DFT results

| formula | theory | rms vibrational amplitude of barium along a single axis at T = 298 K [Å] | rms vibrational amplitude of cobalt along a single axis at T = 298 K [Å] | rms vibrational amplitude of tantalum along a single axis at T = 298 K [Å] | rms vibrational amplitude of oxygen along a single axis at T = 298 K [Å] |
|---|---|---|---|---|---|
| 1:2 ordered perovskite Ba$_3$CoTa$_2$O$_9$ | r2SCAN+U | 0.076 | 0.068 | 0.054 | 0.083 |